Simulation summary

XeF2(ads) on clean Ni(111), coverage 1.20 per nm², reacted: split into Xe (unbound) and 2 × F (on Ni), 2 Xe-F bonds opened / vdW-DF2 / shortest F-Ni bond length between adsorbate and surface: 2.08 angstrom